Q: What does GGA-PBE give for InZnSiN₃ (Cc) (remark: doubtful: it includes the strain energy of another functional's geometry)?
A: The heat of formation is -0.45 eV atom⁻¹.

Task: estimate the GGA-PBEsol result for NaLiAl2S4 (P3m1) (2 + 2 superlattice) (remark: doubtful: it includes the strain energy of another functional's geometry).
Answer: heat of formation -1.04 eV atom⁻¹

Q: What does r2SCAN meta-GGA give for CaBrCl (P2/m) (1/1 superlattice)?
A: The average distance from Cl to its 3 nearest neighbors is 2.754 Å and the average distance from Br to its 3 nearest neighbors is 2.893 Å.

Task: estimate the GGA-PBEsol result for a sheet of HfSSe.
Answer: VBM depth below vacuum 5.70 eV